## clean W(110), Cl atom (bonded to 3 W of the surface) of the adsorbed product of the step MoO2Cl2 → MoO2Cl* + Cl*, coverage = 0.88/nm2
PBEsol ΔSCF on r2SCAN+rVV10 geometries results
remark: its lab check passed, but had no case like this; the product may have lower forms
Cl 2p3/2 core-level binding energy relative to EF (calibrated against one experimental peak): 199.62 eV

## α-cristobalite SiO2(101) surface with 4.9 single silanol groups per nm², N atom (in C6H19GaN3; bonded to 2 C and Ga; accepting an H bond from O) of reacted Ga(NMe2)3 (turned into C6H19GaN3 (with H from the slab, on O)), coverage = 0.61/nm2
r2SCAN on r2SCAN+rVV10 geometries results
remark: other products may be lower
Q_Bader of N (ground state): -1.24 e
Bader charge on N in the core-hole state, including the charge of the hole: -1.18 e
adsorbate Bader electron gain in the core-hole state (overstates charge transfer): 0.16

## amorphous In-Zn oxide (In:Zn = 1:1), O atom (bonded to 4 In; 3.01 Å from the defect) at an O vacancy holding one H (charge -1; as H on metal; the missing O was bonded to 3 In and 1 Zn; nearest metals In at 1.7 Å, In at 2.3 Å, In at 2.5 Å, In at 2.5 Å and Zn at 3.5 Å)
LAK on r2SCAN geometries results
remark: such values missed their lab check; a learned potential made the glass; it may ionize in a larger cell; metals trap two of the electrons, and in HSE06 such forms are almost never as stable as charge +1
¹⁷O quadrupole coupling C_Q (eQV_zz/h): 1.56 MHz

## gas-phase abstraction pathway from SiH2I2 + H to SiHI2 + H2
transition-state theory with Eckart tunneling on ωB97M-V//ωB97X-D3(BJ) results
log10 rate constant (cm3 molecule-1 s-1, 100 °C, high-P limit): -11.8
log10 rate constant (cm3 molecule-1 s-1, 200 °C, high-P limit): -11.4
log10 rate constant (cm3 molecule-1 s-1, 300 °C, high-P limit): -11.1
log10 rate constant (cm3 molecule-1 s-1, 400 °C, high-P limit): -10.9